## ordered AlP<sub>0.4</sub>As<sub>0.4</sub>Sb<sub>0.2</sub> (space group #44), (010) facet, 6.0 Å slab
DFT-LDA results
remark: doubtful
work function φ: 5.03 eV

## sudovikovite (PtSe<sub>2</sub>), 2D form, 3-layer
rev-vdW-DF2 results
work function φ: 4.97 eV

## TiSi (space group #65), (010) facet, 6.3 Å slab
AM05 results
work function φ: 3.28 eV

## WO2, (100) film, about 10 Å thick, with S for the outermost O
GGA-PBEsol results
work function φ: 4.72 eV